First-principles data

At the RPBE level, the (310) cubic Cu$_3$Ir$_4$O$_{12}$ surface [Im$\bar{3}$] shows a RPBE adsorption energy of O of 1.789 eV, an OOH adsorption energy (RPBE) of 3.32 eV and a RPBE-calculated ΔE$_{ads}$(O) − ΔE$_{ads}$(OOH) of -1.53 eV.
At the r2SCAN level, orthorhombic CaY$_5$Ag$_6$ [Cmmm] shows a V/N of 23.9 Å³/atom.
According to r2SCAN, from the Fermi surface, orthorhombic Fe$_2$Co$_3$Si [Cmmm] has a ⟨ω$_p$⟩ of 5.22 eV.
According to r2SCAN, monoclinic Hf$_5$ZrC$_5$ [Cm] has a shear modulus of 163 GPa and a Young's modulus of 386 GPa.
According to r2SCAN, the (10$\bar{1}$3) trigonal Mg$_7$Ag$_2$ surface [P$\bar{3}$m1] has a surface energy of 0.77 J m⁻².
At the r2SCAN+rVV10 level, cubic K$_3$SbS$_3$ [P2$_1$3] shows a bulk modulus K of 19 GPa.
At the r2SCAN level, the (113) surface of TiPd5Ge [P4/mmm] shows an E$_{vac}$ − E$_F$ of 4.88 eV.
According to a calculation of effective masses (r2SCAN on HSE06's structure, without spin-orbit coupling), tetragonal Ba$_2$HfO$_4$ [I4/mmm] has an energy separation between the CBM and the opposite-spin conduction band edge of 0.00 eV, a CB to CB+1 separation ΔE at the CBM k-point of 0.24 eV, a closest approach in energy of the top valence band to the next lower band around the VBM of 0.24 eV, a m$_h$* along the lightest direction of 0.93 mₑ, a hole effective mass in the heaviest direction of 3.39 mₑ and a magnitude of the exchange splitting of the valence band edge of 0.00 eV.
According to HSE06, monoclinic Sr$_2$GdOsO$_6$ [C2/m] has a calculated E$_g$^dir of 2.35 eV.
According to r2SCAN, the (100) tetragonal Gd$_2$Pd$_2$Cd surface [P4/mbm] has a surface energy of 1.18 J m⁻².
At the r2SCANh level, orthorhombic MgZn$_7$Sn$_{16}$O$_{40}$ [Fmm2] shows a calculated E$_g$^SOC of 2.67 eV, a D$_{calc}$ of 6.07 g/cc and an E$_{compound}$ − E$_{competing}$ phases of 84 meV atom⁻¹.
At the r2SCAN level, rhombohedral Cs$_4$ZnP$_2$ [R$\bar{3}$m] shows a D$_{calc}$ of 3.62 g/cc, an E$_{compound}$ − E$_{competing}$ phases of -119 meV atom⁻¹ and a cohesive energy of 2.09 eV per atom.